Ni₃Rb₂Te₄ (space group Fmmm); r2SCAN; ρ 5.31 g/cm3; energy relative to the most stable decomposition products 9 meV per atom; E_coh 3.26 eV per atom
FeMn₂Mo₂B₂ (space group Pmmn); r2SCAN; ρ 7.78 g/cm3; E_coh 5.25 eV per atom; DOS at the Fermi level 0.49 per eV per atom
O₂N₂H₄S (space group Fdd2); PBE; ρ 1.38 g/cm3; energy relative to the most stable decomposition products 158 meV per atom; E_coh 3.76 eV per atom
TiCr₂O₆ (space group P4₂/mnm); r²SCAN+U; ρ 4.66 g/cm3; energy relative to the most stable decomposition products 51 meV per atom; DOS at the Fermi level 0.19 per eV per atom
Na₃BSe₃ (space group P6₃/m); r2SCAN; ρ 2.93 g/cm3; energy relative to the most stable decomposition products 37 meV per atom; E_coh 3.36 eV per atom
V3GaB5 (space group P-6m2); PBE; ρ 5.48 g/cm3; energy relative to the most stable decomposition products 19 meV per atom; E_coh 6.23 eV per atom; DOS at the Fermi level 0.44 per eV per atom
β-lead(II) oxide (space group Pbcm); r2SCAN; ρ 9.04 g/cm3; energy relative to the most stable decomposition products 11 meV per atom; E_coh 4.07 eV per atom [experiment: density 9520 kg/m³, or 9.52 g/cm³ (massicot, β), cohesive energy 3.4134 eV per atom (yellow, 0 K)]
hexagonal Laves phase Be₂Fe, no spin; r2SCAN; ρ 5.06 g/cm3; E_coh 4.09 eV per atom; DOS at the Fermi level 1.097 per eV per atom [experiment: Be2Fe (P63/mmc): density 4.632 g/cm³ (X-ray density)]
RuMg₂Y₂ (space group I4/mmm); r2SCAN; ρ 4.56 g/cm3; energy relative to the most stable decomposition products -8 meV per atom; E_coh 3.84 eV per atom; DOS at the Fermi level 0.47 per eV per atom
Heusler AlNbRu₂; PBE; ρ 9.04 g/cm3; energy relative to the most stable decomposition products -232 meV per atom; E_coh 6.63 eV per atom; DOS at the Fermi level 0.07 per eV per atom
MnTaGe (space group P6̄2m); PBE; ρ 11.64 g/cm3; energy relative to the most stable decomposition products 15 meV per atom; E_coh 5.55 eV per atom; DOS at the Fermi level 0.53 per eV per atom
Rh₆Pa₂B (space group P3̄m1); r2SCAN; ρ 13.04 g/cm3; energy relative to the most stable decomposition products 106 meV per atom; E_coh 6.60 eV per atom; DOS at the Fermi level 0.59 per eV per atom